DFT results

[TASK] nitrogen on the oxygen site near the SiO2/Si3N4 interface, z = 0.3 Å into a-SiO2 (z = 0 at interface 2), bonding neighbors: 2 Si (remark: one site in one model; one charge is only metastable; the same calculation in HSE06 missed its lab check): transition level above valence band of amorphous Si3N4 (+1/0) = -2.18 eV